First-principles data

r2SCAN+D3(BJ) predicts that monoclinic MoSeTe (Pm, #6) has a lowest zone-center optical phonon frequency (negative if imaginary) of 92.30 cm⁻¹.

HSE06 predicts that rhombohedral Cs₄ZnSb₂ (R3̄m, #166) has an E_form of -0.52 eV/atom.

r²SCAN predicts that monoclinic RbKAgP (P2₁/m, #11) has a CBM effective mass of 0.39 m_e.

SevenNet-0+D3(BJ) (machine-learned potential) predicts that SrCuO6I (P312) (+1.5% uniaxial strain along [1-100], other dimensions held) (remark: without LO-TO splitting) has a maximum zone-center phonon frequency (no LO-TO splitting) of 634 cm⁻¹.

PBEsol gives HgP2 (P63/mmc) an electronic density of states near the Fermi level (within about 0.2 eV) of 0.142 states/eV per atom.

PET-OMat-S (machine-learned potential) predicts that rhombohedral Y₂Rh₃Si (R3̄m, #166) has an E_form of -0.96 eV/atom.

PBEsol gives tetragonal Hf₄RhIn (P4/mmm, #123) a bulk resistivity at room temperature of 39.5 micro-ohm cm.

rVV10 predicts that monoclinic InAl₂Te₃ (C2/m, #12) has a harmonic mean of the directional hole effective masses of 0.397 m_e, a G_VRH of 12.25 GPa, a polycrystalline Young's modulus (Hill) of 31.20 GPa, a highest Γ-point phonon frequency of the simulation cell of 398.5 cm⁻¹ and a ν (Hill average) of 0.274.

HSE06 predicts that TaTiNb4Si4 (P4/m) has a computed band gap Eg of 0.00 eV.

PBEsol predicts that tetragonal ordered Rb₀.₅K₁.₅Se (P4̄m2, #115) has a θD^el of 173.2 K.

r²SCAN predicts that triclinic Mg₂SiGeP₃Bi (P1, #1) has a mean bond length at the Ge site for 3-fold coordination of 2.362 Å.

PBEsol+DMFT gives cubic Ba₂RuBO₆ (Fm3̄m, #225) (remark: not the ground state) a highest long-lived on-site d-electron moment in the paramagnetic (PM) phase of 2.262 μ_B and a largest instantaneous d-electron local moment of 2.606 μ_B.